First-principles data

Compound, Symmetry, Case, Theory, Remark, Result, lab value
intermetallic LiZn, -, "(001) film, thickness ≈ 7 Å, Cd substituted for the outermost Li", LDA, doubtful, density of states N(E) averaged over approximately EF ± 0.2 eV 0.324 states/eV per atom, -
TaWN₂ (tantalum tungsten nitride), #44, "(100) face, 7.3 Å thin film", GGA-PBE, -, mean nearest-neighbor separation 2.135 Å; film thickness measured between the outermost atomic centers 5.697 Å; shortest interatomic distance d_min 2.069 Å, -
NbTi3Si3Ge, Pm, -, r²SCAN, -, density of states N(E) averaged over approximately EF ± 0.4 eV 0.522 states/eV per atom, -
MnP-type IrSi, Pnma, "(100) surface, 8.3 Å film", GGA-PBEsol, -, γ_surf 2.85 J m-2, -
SnGeSiN₄, #9, "Liᵢ[0], 28-atom supercell, elemental reference states", SevenNet-l3i5+D3(BJ) (machine-learned potential), -, formation energy 0.15 eV, -
SiGe, #166, "(112̄0) face, H-capped slab of thickness 7.9 Å", GGA-PBEsol, -, CBM depth below vacuum 3.45 eV, -
zinc-blende ZnS, -, "(110) face, 3.8 Å thin film", PBE0@PBE, -, calculated electronic band gap 4.76 eV, "bulk ZnS (zincblende, F-43m): band gap 3.54 eV (300 K, direct)"
cobalt aluminide, -, "(110) film, thickness ≈ 8 Å, Ga substituted for the outermost Al", GGA-PBEsol, -, work function Φ 4.96 eV, -
In7As6Sb, I-4m2, -, GGA-PBE, doubtful: it includes the strain energy of another functional's geometry, formation enthalpy -0.21 eV atom⁻¹, -
PbCdTe₂ (lead cadmium telluride), #166, -, GGA-PBEsol, -, cell length a 4.407 Å; c-axis lattice parameter 21.19 Å, -
Si₂Se₃S, #1, -, LDA, doubtful: it includes the strain energy of another functional's geometry, formation enthalpy -0.45 eV atom⁻¹, -
Ge₃Si₃N₈, #174, "Si_Ge[0], 28 atoms per supercell", GGA-PBE, -, mean outward displacement of first-shell atoms from the defect site -0.085 Å; maximum host-atom displacement 0.091 Å, -
Bi4S3Te3, C2/m, -, PET-MAD-S 1.6+D3(BJ) (machine-learned potential), without LO-TO splitting, highest optical phonon frequency at Γ 238 cm^-1, -
Pt3TeSSe4, Cm, "I substituting for Se (site 1 of 4), 1 in 12", r²SCAN+D3(BJ), -, cell length a 12.43 Å; b 3.764 Å; c-axis lattice parameter 8.635 Å; average nearest-neighbor distance at the 3-coordinate dopant site 2.776 Å; relative change in volume per atom 3.082 %, -
GeBiSbTe₄, #160, "sheet, 2-layer slab", TPSS, doubtful, IP 4.72 eV, -
K₅Cl₃Br₂, #166, "Sr_K (site 3 of 3), dopant: Sr, 6.67%", GGA-PBEsol, -, cell length a 4.540 Å; c-axis lattice parameter 55.56 Å; average nearest-neighbor distance at the 6-coordinate dopant site 3.004 Å; relative change in volume per atom 2.297 %, -
rutile (titanium dioxide), -, "N_O, 1 out of 16", GGA-PBE, doubtful: it includes the strain energy of another functional's geometry, substitutional energy 4.74 eV, -
molybdenum mononitride, #156, "Nᵢ[0], 36 atoms per supercell", r²SCAN, -, density of states N(E) averaged over approximately EF ± 0.4 eV 0.488 states/eV per atom, -
SrZnNF, #129, "(100) face, 5.5 Å thin film", GGA-PBE, -, CBM depth below vacuum 2.73 eV, -
WMo₄C₅ (tungsten molybdenum carbide), #38, "(010) face, 21.7 Å thin film", r²SCAN, doubtful: it includes the strain energy of another functional's geometry, γ_surf 3.63 J m-2, -
H₄MgCdO₄, #12, "sheet, 2-layer slab", r²SCAN+D4, -, CBM depth below vacuum 1.17 eV, -
zirconium carbosulfide MAX phase, -, -, revPBE, doubtful: it includes the strain energy of another functional's geometry, formation enthalpy -1.40 eV atom⁻¹, -
Mo₃ReSe₈ (molybdenum rhenium selenide), #25, -, r²SCAN, -, density of states N(E) averaged over approximately EF ± 0.4 eV 0.219 states/eV per atom, -
TaSe2, P63/mmc, "sheet, 1 layer", optB88-vdW, -, cleavage energy 0.41 J m-2, -
Li₃Al₂GaO₆ (lithium aluminum gallium oxide), #157, "(101̄0) face, 13.9 Å thin film", GGA-PBE, -, CBM depth below vacuum 4.06 eV, -
TaTiSi2, Pmc21, "(010) surface, 10.0 Å film", GGA-PBE, -, work function Φ 4.25 eV, -
W2GeSi3, P2/m, -, r²SCAN, -, cell length a 4.562 Å; b 4.585 Å; c-axis lattice parameter 7.938 Å, -
CaBe2Ge2, P4/nmm, -, PET-OMAD-S (machine-learned potential), -, formation enthalpy -0.32 eV atom⁻¹, -
Ni2Ag3, C2/m, -, EAM (force field), -, lowest optical phonon frequency at Γ (imaginary shown as negative) 89.53 cm^-1, -
Te5Se3, I4/mmm, -, GGA-PBEsol, -, ρ 6.582 g cm⁻³; mean nearest-neighbor separation 2.961 Å; cell length a 8.453 Å; c-axis lattice parameter 6.178 Å; avg. distance from Te to its 6 NNs 3.030 Å; avg. distance from Se to its 6 NNs 3.010 Å, -
epsilon-FeSi, P213, "(001) surface, 6.6 Å film", LDA, doubtful: it includes the strain energy of another functional's geometry, γ_surf 2.89 J m-2, -
niobium diarsenide, #12, "(100) face, 12.3 Å thin film", LDA, -, work function Φ 4.94 eV, -